[r2SCAN] copper incorporated on the aluminum sublattice at the Σ5 (310) symmetric tilt grain boundary about [001] in CsCl-type NiAl, boundary loaded with 1.29 solute atoms per nm² (remark: not checked against measurements): segregation energy from the same sort of site in bulk NiAl (negative if bound) at the most stable site = -0.52 eV